DFT results

When the (10-11) surface of Sn4SbP2 (R-3m) (10.5 Å film) is calculated with TASK, the WF is 4.43 eV.
We ran r²SCAN on a (001) slab of Al$_{2}$CoNi$_{2}$ (~7 Å thick, indexed on the ordered crystal's axes, outermost Ni replaced by Ag) and found that its WF is 4.35 eV.
We ran GGA-PBEsol on BPt$_{2}$Rh$_{4}$Sc$_{2}$ (101) (I4/mmm, tetragonal) (4.6 Å slab) and found that its WF is 4.88 eV.
When GaNTi$_{2}$ MAX phase (10-10) (10.3 Å slab) is calculated with HSE, the WF is 3.96 eV.